SnTi2MgSrO8 (Cm) by HSE06 -> mean distance from the Mg site to its 6 nearest neighbours 2.245 Å
Zr3Mg2O8 (C2/m) by r²SCAN -> mean distance from the Mg site to its 6 nearest neighbours 2.296 Å
Mg4BaO5 (C2/m) by r²SCAN -> mean distance from the Mg site to its 6 nearest neighbours 2.184 Å
MgSrBa2S4 (P2/m) by r²SCAN -> mean distance from the Mg site to its 6 nearest neighbours 2.849 Å